First-principles data

1. cubic ZnTe (F-43m, #216), N_Te, charge -1, Td symmetry: HSE06 at r2SCAN's lattice ⟨d(N–Zn)⟩ (defect N, 4 neighbors, 64-site cell, 1 k-point) 1.992 Å